Formula  Space group  Theory  Remark  K_0 [GPa]  expt.
orthorhombic SrCaPdGa  #38  PET-OMat-S (machine-learned potential)  -  30  -
rhombohedral CaHfSb2  #160  PBEsol  -  60  -
trigonal GaAlAsSb  #156  PET-MAD-S 1.6 (machine-learned potential)  -  58  -
chalcopyrite AgInTe2  -  PBEsol  -  44  bulk modulus 29.6 GPa (chalcopyrite)
ScNb2B6  P6/mmm  PBEsol  -  271  -
rhombohedral SrPdF6  #166  PBEsol  -  59  -
trigonal ZrSn2O6  #162  PBEsol  -  193  -
monoclinic Cs2ZrBr5Cl  #8  PET-OMAD-S (machine-learned potential)  -  11  -
tetragonal HfPtAgCu  #119  PBEsol  -  178  -
rhombohedral BaPdZn2  #166  PET-OMAD-S (machine-learned potential)  -  50  -
monoclinic AgInSTe  #9  MACE-MPA-0 (machine-learned potential)  -  40  -
monoclinic Nb2O5  #12  PET-OMAD-S (machine-learned potential)  doubtful: a label or description may not fit the structure that was computed  59  -
Al3BP3As  Pmm2  PBEsol  -  93  -
orthorhombic IrCoSi2  #31  PBEsol  -  222  -
orthorhombic HfTi2C  #65  MACE-MPA-0 (machine-learned potential)  -  123  -
Be2CuGaS4  I-42m  PET-MAD-S 1.6 (machine-learned potential)  -  89  -
triclinic ordered Au5Sn0.5Ge0.5  #2  r²SCAN  -  130  -
Ni6SiSb  P4/mmm  HISS  -  221  -
tetragonal ordered CdS0.2Se0.8  #119  Stillinger-Weber (force field)  -  55  -
cubic SrTl  #221  PBEsol  -  30  -
orthorhombic Pt2CuGa  #47  PBEsol  -  220  -
MgAuSb  F-43m  PET-OMat-S (machine-learned potential)  -  62  -
monoclinic V2Al3  #12  PBEsol  -  136  -
cubic BaSn3Te4  #221  PET-OMAD-S (machine-learned potential)  -  38  -